r²SCAN+rVV10 gives the monoclinic HfO2 (P21/c) (101) surface (bare, lowest termination found) (remark: not checked against measurements) a surface energy of 2.13 J/m².

r²SCAN+rVV10 gives the (001) surface of non-polar orthorhombic (Pbcn) Hf0.5Zr0.5O2 (bare, lowest termination found) (remark: not checked against measurements) a surface energy of 1.94 J/m².